[r2SCAN meta-GGA] SrRh2P2 [P3221]: formation energy = -1.1 eV/atom
[optPBE-vdW] Y2Ni2Te [P-6m2, hexagonal]: density of states within about 0.2 eV of the Fermi level = 1.178 states/eV per atom, Drude plasma energy (mean over directions) = 2.832 eV, Drude plasma energy (in the basal plane) = 3.079 eV, Drude plasma energy (along c) = 2.259 eV, resistivity times mean free path, ρλ (mean over directions) = 16.58 10⁻¹⁶ Ω m², resistivity times mean free path, ρλ (in the basal plane) = 14.16 10⁻¹⁶ Ω m²
[HSE06 hybrid DFT] MgIn2 [Cmmm, orthorhombic] (remark: doubtful: it includes the strain energy of another functional's geometry): formation energy = -0.1 eV/atom
[HSE06 hybrid DFT] Ba2Rh2Si [R-3m, rhombohedral]: calculated band gap = 0.0 eV